DFT results

ordered AlP₀.₂₅Sb₀.₇₅ (Pmm2) | r²SCAN | V/N: 27 Å³/atom
Co6 Ge3 Si3 Zr1 (P-6m2), uniaxial strain ∥ [1-100]: +1.6% | AM05 | computed energy gap: 0.0 eV
ZnMgSSe (P3m1), at 1.5 GPa | r²SCAN | a-axis lattice constant: 3.983 Å | lattice parameter c: 6.467 Å | density: 3.751 g/cc | average nearest-neighbor distance ⟨dNN⟩: 2.377 Å | mean distance d_avg of the 4 nearest atoms from the Mg site: 2.455 Å
intermetallic Fe₂Co₇Ni (P3m1), biaxial ε∥ = +1.5%, (0001) plane | SevenNet-l3i5 (machine-learned potential) | V/N: 10 Å³/atom
Nb2C (P-3m1), -0.5% biaxial strain in the (0001) plane | GGA-PBE | softest optical mode frequency at q = 0 (negative if unstable): 148.6 cm-1
tetragonal BaTiO₃ (P4mm), at a pressure of 7.5 GPa | rigid-ion Morse (force field) (remark: doubtful) | softest optical mode frequency at q = 0 (negative if unstable): 204.2 cm-1
SnSSe (P-6m2) | rev-vdW-DF2 | mean density of states in a window of roughly ±0.2 eV centred on EF: 0.462 states/eV per atom
Al2 C1 Cu1 Ge1 (P3m1) | GGA-PBE | V/N: 15 Å³/atom